r²SCAN+rVV10 gives (ethylcyclopentadienyl)(pyrrolyl)ruthenium adsorbed on a full inhibitor layer of acetic acid (bound by AcOH → C2H3O2* + ½ H2; 7.6 per nm²), less one molecule per cell, on clean Ru(0001) (1.57 nm² surface unit cell) (remark: not checked against measurements) a non-dissociative adsorption energy (negative if bound) of -0.63 eV.

HSE06-D3(BJ)//r²SCAN+rVV10 predicts that benzenethiol adsorbed on amorphous HfO2 with 6.7 OH per nm² (1.19 nm² cell) (remark: not checked against measurements; one patch of a glass that a learned potential made) has a non-dissociative adsorption energy (negative if bound) of -1.26 eV.

r²SCAN+rVV10 predicts that (1,3-cyclohexadiene)(p-cymene)ruthenium adsorbed on amorphous Si$_3$N$_4$ with surface densities of 4.3 NH$_2$ and 4.3 NH per nm² (1.16 nm² surface unit cell) (remark: not checked against measurements; one patch of a glass that a learned potential made; the slab has a lower form) has a non-dissociative adsorption energy (negative if bound) of -1.03 eV.

r²SCAN+rVV10 gives MoCl5 adsorbed on a full inhibitor layer of methanethiol (bound by MeSH → CH3S* + ½ H2; 8.1 per nm²) on clean W(110) (1.48 nm² surface unit cell) (remark: not checked against measurements; the adsorbed precursor is ionized, so this holds only at about one per cell) a non-dissociative adsorption energy (negative if bound) of -2.47 eV.

ωB97M-V//r²SCAN+rVV10 predicts that bis(tert-butylimido)bis(dimethylamido)molybdenum adsorbed on a full inhibitor layer of acetic acid (bound by AcOH + OH* → C2H3O2* + H2O; 3.4 per nm²) on amorphous SiO2 with 4.1 OH per nm² (1.45 nm² cell) (remark: not checked against measurements; one patch of a glass that a learned potential made; the slab has a lower form) has a non-dissociative adsorption energy (negative if bound) of -0.97 eV.

optB88-vdW//r²SCAN+rVV10 gives tetrakis(dimethylamido)hafnium adsorbed on a full inhibitor layer of ethanethiol (bound by EtSH → C2H5S* + ½ H2; 6.1 per nm²) on clean Cu(111) (1.48 nm² surface unit cell) (remark: not checked against measurements) a non-dissociative adsorption energy (negative if bound) of -0.70 eV.

r²SCAN+rVV10 gives bis(cyclopentadienyl)ruthenium adsorbed on a full inhibitor layer of acetylacetone (enol) (bound by Hacac → C5H7O2* + ½ H2; 3.4 per nm²), less one molecule per cell, on TiN(100) (clean surface) (1.78 nm² surface unit cell) (remark: not checked against measurements) a non-dissociative adsorption energy (negative if bound) of -0.56 eV.

optB88-vdW//r²SCAN+rVV10 predicts that HfCl4 adsorbed on a full inhibitor layer of ethanol (bound by EtOH → C2H5O* + ½ H2; 4.2 per nm²) on clean Pt(111) (1.67 nm² surface unit cell) (remark: not checked against measurements; the reference layer relaxed to a lower form) has a non-dissociative adsorption energy (negative if bound) of -1.42 eV.

rev-vdW-DF2//r²SCAN+rVV10 predicts that HfCl4 adsorbed on a full inhibitor layer of butanal (bound by butanal + H* → C4H9O*; 3.0 per nm²), less one molecule per cell, on m-ZrO$_2$(-111) hydroxylated with 4.5 bridging OH nm⁻² (1.33 nm² surface unit cell) (remark: not checked against measurements; includes a rearrangement of the surface) has a non-dissociative adsorption energy (negative if bound) of -2.46 eV.

rev-vdW-DF2//r²SCAN+rVV10 gives MoO2Cl2 adsorbed on a full inhibitor layer of ethanethiol (bound by EtSH + OH* → C2H5S* + H2O; 4.5 per nm²) on amorphous Al$_2$O$_3$ with 7.2 OH/nm² (1.11 nm² surface unit cell) (remark: not checked against measurements; one patch of a glass that a learned potential made; the slab has a lower form) a non-dissociative adsorption energy (negative if bound) of -0.83 eV.

rev-vdW-DF2//r²SCAN+rVV10 gives HfCl4 adsorbed on bare WC(0001), ending in W (0.88 nm² cell) (remark: not checked against measurements; a lower, reacted state exists; the adsorbed molecule has a nearly broken bond) a non-dissociative adsorption energy (negative if bound) of -2.40 eV.

r²SCAN+rVV10 predicts that HfCl4 adsorbed on a full inhibitor layer of butylphosphonic acid (bound by BuPO3H2 → PC4H10O3* + ½ H2; 5.9 per nm²), less one molecule per cell, on clean Mo(110) (1.54 nm² surface unit cell) (remark: not checked against measurements; the reference layer relaxed to a lower form) has a non-dissociative adsorption energy (negative if bound) of -0.40 eV.